Calculated properties

* SiO2/Si(001) stack under +1.5% biaxial strain (tensile), Si atom (bonded to 3 Si at 2.36 to 2.40 Å; 2.1 Å from the defect's centre; 3.4 Å into the Si from the interface) at a Si vacancy (charge 0; 2.1 Å into the Si from the interface) in a stack: r2SCAN ΔSCF on HSE06 geometries (remark: atoms' shifts narrowly missed their lab check; one small model of the interface; atoms move off their sites; the frozen core made Si's shifts 12% too large in test molecules) E_B(Si 2p, with defect) − E_B(Si 2p, same atom without defect) -0.45 eV